DFT results

With GGA-PBE, we obtain for NaCl-type SrS an isotropic shear modulus μ (Hill approximation) of 32.38 GPa, a Hill-averaged Young's modulus of 79.48 GPa, a second-order elastic constant C$_{11}$ of 108.2 GPa, a second-order elastic constant C$_{12}$ of 18.85 GPa and a second-order elastic constant C$_{44}$ of 26.05 GPa.